formula & case & method & result \\
\hline
gaseous NiHI & name: hydridoiodonickel & ωB97M-V//ωB97X-D3(BJ) & weight of Ni-centered 3d orbitals in the relaxed anion's excess-electron orbital 66 %; weight of Ni-centered 4s orbitals in the relaxed anion's excess-electron orbital 30 %; root-mean-square radius of the excess electron's orbital at the optimized anion geometry 1.2 angstrom \\
gaseous NiF(dmamp) & name: (1-dimethylamino-2-methyl-2-propoxo)fluoronickel & ωB97M-V//ωB97X-D3(BJ) & weight of Ni-centered 3d orbitals in the relaxed anion's excess-electron orbital 90 %; weight of O-centered 2p orbitals in the relaxed anion's excess-electron orbital 6 %; root-mean-square radius of the excess electron's orbital at the optimized anion geometry 1.0 angstrom \\
gaseous NiCl2(AsH3) & name: (arsine)dichloronickel & ωB97M-V//ωB97X-D3(BJ) & weight of Ni-centered 3d orbitals in the relaxed anion's excess-electron orbital 90 %; weight of Cl-centered 3p orbitals in the relaxed anion's excess-electron orbital 9 %; root-mean-square radius of the excess electron's orbital at the optimized anion geometry 1.1 angstrom \\